Simulation summary

Crystal  System  Method  Remark  Result
chlorinated rutile TiO2(110) surface with 2.6 terminal and 2.6 bridging Cl atoms per nm²  etch step *TiCl2 + *O + HF(g) + HF(g) → *TiCl2-F + *O-H + HF(g), where F is shared with Ti (HF splitting its H-F bond over TiCl2 and O, with a second HF as the proton's relay), initial bond lengths of one Ti at the site: Ti–O 1.83, 1.84, 1.96, 2.01 Å and Ti–Cl 2.47, 2.50 Å, 1.15 nm² cell  r2SCAN+rVV10  includes the strain of a crowded layer; sensitive to the slab's thickness  zero-point correction to the joint adsorption energy of both molecules before they react 0.11 eV
amorphous Si2N2O surface bearing 1.7 NH2 groups, 3.4 OH groups and 3.4 NH groups per square nanometer  etch step (*N)(*O)2Si(NH2) + HF(g) + HF(g) → (*N)(*O)2SiF + HF(g) + NH3(g) (HF replacing NH2, with a second HF as the proton's relay), reacting Si: initial d(Si-O) = 1.63, 1.64 Å, d(Si-N) = 1.71, 1.72 Å, 1.71 Å bond broken, 1.18 nm² supercell  r2SCAN+rVV10  one patch of a glass that a learned potential made; one site of one small amorphous model; the surface is metastable, as it has a lower form  ZPE contribution to E_coads of both molecules before reaction 0.16 eV
hydroxylated bixbyite In2O3(111), with 3.4 bridging OH per nm²  etch step *In + *OH + HF(g) + HF(g) → *In-F + HF(g) + H2O(g) (HF turning OH into H2O, with a second HF as the proton's relay), 1.78 nm² cell  r2SCAN+rVV10  -  ZPE contribution to E_coads of both molecules before reaction 0.15 eV; ZPE(separated products) − ZPE(separated reactants) 0.02 eV
GaN(10-10) with coadsorbed OH (one on each surface Ga) and H (one on each surface N)  etch step *Ga + *NH + HF(g) + H2O(g) → *Ga-F + *NH-H + H2O(g) (HF splitting its H-F bond over Ga and NH, with H2O as the proton's relay), in-plane cell area of 0.99 nm²  r2SCAN+rVV10  -  ZPE contribution to E_coads of both molecules before reaction 0.17 eV